Formula  Space group  Theory  Lowest zone-center optical phonon frequency (negative if imaginary) [1/cm]
NaAuO₂  C2/m  PBE+U  125.0